[PBEsol] PdNi₃Ge₄ in Pm, -2.25% [001] uniaxial strain, lateral dimensions fixed: electronic density of states near the Fermi level (within about 0.2 eV) = 0.275 states/eV per atom, E(ε) − E(0) = 4.871 meV/atom, stress along the uniaxial loading direction (positive for tension) = -4.916 GPa
[AM05+U] Ba₂FeVO₆ in Pmm2: magnetic moment per atom = 0.50 Bohr magnetons per atom
[MACE-MPA-0 (machine-learned potential)] TaWMo in Fmm2, +1.5% biaxial strain parallel to (001): average volume per atom = 16.9 Å^3/atom
[LDA (VWN)] NiO in Fm-3m, +1.5% biaxial strain in the (001) plane (remark: not the ground state): magnetic moment per atom = 0.00 Bohr magnetons per atom